When Ti2W2N3 (No. 139) is calculated with r2SCAN+SOC, the atomic volume is 10.7 Å³/atom.
We ran PET-OMat-S (machine-learned potential) on Pd4PtAg4 (No. 139) (under uniaxial strain of +2% in the [001] direction, other dimensions fixed) and found that its strain energy Es is 3.261 meV/atom and its uniaxial normal stress (compression negative) is 3.151 GPa.